Computed values

triclinic TeSe5 (No. 1), neutral selenium vacancy (site 1 of 5), Te-rich environment, 30 atoms per supercell by MACE-MPA-0 (machine-learned potential) (remark: doubtful: it relaxed to a cell whose proportions differ from the given one's by over 8%) -> defect formation energy 0.7 eV
CuAlTe2 (R3m), neutral Li interstitial, 28-atom cell, from the pure elements by SevenNet-0 (machine-learned potential) -> defect formation energy -0.9 eV
hexagonal ordered W0.5Mo0.5N (No. 194), neutral tungsten vacancy, pure-element reservoirs, 32-atom supercell by DFT (r2SCAN) (remark: doubtful) -> defect formation energy 0.4 eV
β-titanium trichloride, neutral carbon in an interstitial position, Ti-rich environment, 24 atoms per supercell by DFT (PBEsol) (remark: doubtful: it includes the strain energy of another functional's geometry) -> defect formation energy 3.6 eV
In2Al4NAs5 (P3m1), neutral In-on-Al antisite (site 2 of 4), 36-atom cell, from the pure elements by DFT (r2SCAN) (remark: doubtful: it includes the strain energy of another functional's geometry) -> defect formation energy 0.7 eV
Si2CGe (R3m), neutral C vacancy, 28-atom cell, from the pure elements by PET-MAD-S 1.6 (machine-learned potential) -> defect formation energy -0.6 eV
β-lithium aluminum hydride, neutral antisite aluminum on the lithium sublattice, pure-element reservoirs, 60-atom supercell by PET-OMat-S (machine-learned potential) -> defect formation energy 2.9 eV
zinc blende aluminum phosphide (No. 216), neutral aluminum vacancy, P-rich environment, 32 atoms per supercell by DFT (PBE) (remark: doubtful: it includes the strain energy of another functional's geometry) -> defect formation energy 3.8 eV
monoclinic ordered CdS0.6Se0.4 (No. 8), neutral sulfur self-interstitial, pure-element reservoirs, 30-atom supercell by PBE+D3(BJ) (remark: doubtful: it includes the strain energy of another functional's geometry) -> defect formation energy 0.9 eV
hexagonal molybdenum mononitride (No. 194), neutral molybdenum vacancy (site 2 of 2), N-rich environment, 32 atoms per supercell by PET-MAD-S 1.6 (machine-learned potential) -> defect formation energy -1.2 eV
TaNbC (P3m1), neutral Nb vacancy, 27-atom cell, from the pure elements by DFT (LDA) (remark: doubtful: it includes the strain energy of another functional's geometry) -> defect formation energy 5.6 eV
monoclinic GaAl6As7 (No. 8), neutral arsenic vacancy (site 6 of 7), pure-element reservoirs, 42-atom supercell by DFT (PBE) -> defect formation energy 3.9 eV
CeAl2 (Fd-3m), neutral Ce vacancy, 24-atom cell, Al-rich by PET-OMat-S (machine-learned potential) -> defect formation energy 0.7 eV
monoclinic ordered Cd0.5Zn0.5WO4 (No. 3), neutral oxygen vacancy (site 4 of 4), pure-element reservoirs, 24-atom supercell by DFT (LDA) (remark: doubtful: it includes the strain energy of another functional's geometry) -> defect formation energy 5.0 eV
Nb3CN2 (P-6m2), neutral N vacancy, 24-atom cell, from the pure elements by DFT (PBE) -> defect formation energy 3.7 eV
trigonal TiSeS (No. 164), neutral selenium vacancy, pure-element reservoirs, 24-atom supercell by optB88-vdW (remark: doubtful: it includes the strain energy of another functional's geometry) -> defect formation energy 2.8 eV
trigonal SnGe2SeTe2 (No. 156), neutral antisite selenium on the germanium sublattice (next to 6 Te), pure-element reservoirs, 24-atom supercell by MACE-MPA-0 (machine-learned potential) -> defect formation energy 1.0 eV
trigonal lanthanum yttrium oxide (No. 156), neutral lanthanum vacancy, referenced to the elemental phases, 30 atoms per supercell, biaxial ε_∥ = +2% in (0001) by DFT (PBEsol) -> defect formation energy 12.6 eV
Pb2SSe (P4/nmm), neutral S vacancy, 32-atom cell, from the pure elements by DFT (r2SCAN) (remark: doubtful: it includes the strain energy of another functional's geometry) -> defect formation energy 2.6 eV
hexagonal TaMoS4 (No. 187), neutral antisite molybdenum on the tantalum sublattice, pure-element reservoirs, 24-atom supercell by vdW-DF-C09 (remark: doubtful: it includes the strain energy of another functional's geometry) -> defect formation energy 0.4 eV
perovskite potassium tantalate, neutral tantalum vacancy, pure-element reservoirs, 35-atom supercell by DFT (r2SCAN) -> defect formation energy 19.6 eV
trigonal ordered GaTe0.5Se0.5 (No. 156), neutral tellurium vacancy (site 2 of 2), pure-element reservoirs, 32-atom supercell by DFT (LDA) (remark: doubtful: it includes the strain energy of another functional's geometry) -> defect formation energy 2.5 eV
B1 indium nitride, neutral carbon in an interstitial position, In-rich environment, 32 atoms per supercell by MACE-MPA-0 (machine-learned potential) -> defect formation energy 2.9 eV
orthorhombic Ba3AlAs3 (No. 64), neutral arsenic vacancy (next to 2 Al), pure-element reservoirs, 28-atom supercell by MACE-MPA-0 (machine-learned potential) -> defect formation energy 2.8 eV